Task: estimate the HSE06 result for AsCl6KTl2 (space group #12).
Answer: calculated band gap Eg 3.4 eV

Q: What does r2SCAN+D4 give for F6GeOS2 (space group #1)?
A: The crystallographic density Dx is 2.77 g/cm^3 and the energy relative to competing phases is 167 meV per atom.